First-principles data

[DFT-PBE] Zr7Ni6B8 [P6/m]: a = 9.233 angstrom, lattice parameter c = 3.437 angstrom
[DFT-PBEsol] ZrNiSi₂ [Pmn2₁, orthorhombic], +1.5% biaxial strain in the (100) plane: a = 3.802 angstrom, unit cell dimension b = 5.729 angstrom, lattice parameter c = 5.255 angstrom, mass density = 5.980 g/cc, mean nearest-neighbour (NN) spacing = 2.444 angstrom, min. Zr–1NN distance = 2.725 angstrom
[r2SCAN+D3(BJ)] AlB₃As₄ [Imm2, orthorhombic], at 1.5 GPa: a = 3.495 angstrom, unit cell dimension b = 24.48 angstrom, lattice parameter c = 5.793 angstrom, mass density = 4.811 g/cc, mean nearest-neighbour (NN) spacing = 2.074 angstrom, min. As–1NN distance = 1.898 angstrom
[DFT-PBE] Sr₂AlNbO₆ [P4/mmm, tetragonal]: a = 3.959 angstrom, lattice parameter c = 7.865 angstrom, mass density = 5.268 g/cc, mean nearest-neighbour (NN) spacing = 2.101 angstrom